Q: What does r2SCAN+rVV10 give for I-42d CuAlTe2(110) on Fd-3m La2Hf2O7(110)?
A: The separation work is 0.65 J/m², the shortest interatomic distance across the interface is 1.73 Å and the dipole potential step across the interface is 1.25 eV.

Q: What does r2SCAN with HSE06 band edges give for the SiGe(100)/Sc3In interface (remark: this method failed its lab check)?
A: The Ec − EF at the interface is 0.28 eV and the EF − Ev at the interface is 0.75 eV.

Q: What does r2SCAN+rVV10 give for a film of AgYTe2(001) on trigonal GeO2(10-11)?
A: The shortest interatomic distance across the interface is 2.06 Å.

Q: What does r2SCAN+rVV10 give for a film of MgPd(100) on NdSe2(100) (remark: this method failed a lab check: work of separation)?
A: The separation work is 1.64 J/m².